DFT results

Formula, Symmetry, Case, Theory, Result
SrAl2S4, Fddd, "(010) surface, ending in half a plane of Sr over S, from the bulk band edges", DFT (r2SCAN), CBM depth below vacuum 2.1 eV
Ti2TeS6, C2/m, -, hybrid DFT (HSE06), theoretical Eg (1L) 0.94 eV
Pb15TiO17, Pmm2, "neutral Pb vacancy, site 2h at 0.5 0.44 0.5, Pb-rich", r2SCAN+rVV10, E_f 4.3 eV
Cs1 K2 O8 P2 Sc1 (011̄1) surface, No. 164, "terminated by a half-occupied layer of CsO₂, with K beneath, from the bulk band edges", DFT (r2SCAN), ionization potential 5.7 eV